- V_O in a-InGaZnO4 (cooling rate 270 K/ps), simulation cell of 168 atoms, sample ID 5: DD-PBE0 (remark: a learned potential made the glass; not checked against measurements; corrected for the glass's own relaxation) thermodynamic (+2/0) level measured downwards from the conduction band minimum, with the site optimized separately for each charge state 0.62 eV